{"compound": "La3NiAlS7", "space_group": "P63", "system": "As dopant on a S site (AsS) (site 3 of 3), 1/28 substitution", "method": "optB88-vdW", "remark": "not the ground state; doubtful: the moment doesn't fit the electron count, so bands are partly filled on this k-mesh", "total magnetic moment per cell [μB]": 8.128, "largest single-site spin moment (m_max) [μB]": 1.182}
{"compound": "Nb4Au", "space_group": "C2/m", "system": "(100) facet, d_slab = 6.7 Å", "method": "DFT (PBEsol)", "work function Φ [eV]": 3.68}
{"compound": "CaPdAgSi2", "space_group": "I-4m2", "system": "(100) facet, d_slab = 6.3 Å", "method": "HSEsol", "calculated band gap [eV]": 0.00}
{"compound": "lithium hexachloroiridate(IV)", "space_group": "R-3", "method": "optPBE-vdW", "N(E) within ~0.4 eV of EF [states/eV per atom]": 0.620, "DOS spin polarization near EF [%]": -29.48, "largest single-site spin moment (m_max) [μB]": 0.567}